We ran DFT-PBE on the (211) surface of B2 LaMg (Pm-3m) and found that its WF is 3.08 eV.
We ran r²SCAN+rVV10 on Th2Os(11-20) (P6/mmm, No. 191) and found that its WF is 2.71 eV.
We ran DFT-r2SCAN on CsLaSnH (Cmcm) and found that its ΔE_f is -0.52 eV/atom.
We ran r²SCAN+rVV10 on LiCdPO4 (I-4, No. 82) and found that its mass per unit volume is 4.04 g/cc, its energy relative to competing phases is 103 meV/atom and its cohesive energy E_c is 4.74 eV/atom.
We ran DFT-PBE on the Br–Si(O)(O)–O–Si–NH2 dimer under +0.5% strain and found that its strain and steric energy is 0.61 eV per dimer.
We ran r²SCAN+U on A-site-ordered perovskite BaLaCo2O6 (P4/mmm, No. 123) and found that its mass per unit volume is 6.80 g/cc, its energy relative to competing phases is 69 meV/atom and its density of states at the Fermi energy is 0.16 per eV per atom.
We ran DFT-r2SCAN on CaMgSc2O5 (Cmcm, No. 63) and found that its calculated band gap is 4.10 eV.
We ran effective-mass theory with HSE06 parameters and dopant level, in ionisation statistics on GaAs containing 1.5×10¹⁴ Hg atoms/cm³ and strained by +0.6% and found that its carrier freeze-out point is 51.3 K.